Simulation summary

We ran ωB97X-D3(BJ) on gaseous SbCl2(NCO)⁺ (doublet, cation of: dichloro(isocyanato)antimony) and found that its zero-point energy is 0.431 eV, its smallest harmonic wavenumber is 29 1/cm and its highest harmonic vibrational frequency is 2334 1/cm.
When gaseous NbEtCl4 (name: tetrachloro(ethyl)niobium) is calculated with ωB97X-D3(BJ), the zero-point energy is 1.940 eV.